Calculated properties

orthorhombic Ag1 Cr1 S4 U1 [Imma, #74]
functional: r2SCAN meta-GGA
magnetization: 0.38 T
spin polarisation P(E_F): 100 %

triclinic Cu1 F8 Hg2 Sr1 [P-1, #2]
functional: r2SCAN meta-GGA
magnetization: 0.068 T

BaMg2NiZn [P4/mmm]
functional: r2SCAN meta-GGA
magnetization: 0.032 T
spin polarisation P(E_F): 36 %

YCrSbO6 [P-31c]
functional: r2SCAN+U
magnetization: 0.21 T